Calculated properties

Task: estimate the r²SCAN result for Ge_{Al} (site 2 of 2) in defect chalcopyrite Al2CdS4 in I-4, no. 82 (1 in 10).
Answer: total magnetization of the cell 0.999 μ_B and largest local magnetic moment (spin contribution) 0.189 μ_B

Q: What does r2SCAN+rVV10 give for Sr2Te5Se in Cmm2 (remark: doubtful)?
A: The electron band mass is 0.28 m₀.

Task: estimate the r²SCAN result for Ni2HfSi3 in C2/m, no. 12.
Answer: electronic DOS in a window of about ±0.4 eV centered on the Fermi energy 0.333 states/eV per atom

Q: What does HSE give for TaLa2N3O (100) in Immm, no. 71 (5.9 Å film)?
A: The calculated band gap E_g is 1.4 eV.

Task: estimate the r²SCAN result for neutral v_{Hf} (6-fold site) in Hf3C2Si in P6_3/mmc, no. 194 (36-atom cell).
Answer: electronic DOS in a window of about ±0.4 eV centered on the Fermi energy 0.238 states/eV per atom

Task: estimate the r2SCAN+D3(BJ) result for neutral v_{Sb} in Bi2Sb2SeTe5 in C2/m, no. 12 (40-atom cell, from the pure elements) (remark: doubtful: it includes the strain energy of another functional's geometry).
Answer: energy of formation 2.3 eV

Q: What does PET-OMat-S (machine-learned potential) give for Bi_{Ta} in a sheet of TaTe2 (1 in 12)?
A: The energy of substitution is 1.3 eV.

Task: estimate the MACE-MPA-0 (machine-learned potential) result for AuCu2Zn in I-4m2.
Answer: single-crystal elastic constant C44 54.48 GPa, ν (Hill average) 0.366, longitudinal wave velocity of the polycrystalline aggregate 3.903 km s⁻¹, shear sound speed (polycrystalline) 1.792 km s⁻¹ and θ_D from the mean sound velocity 249.2 K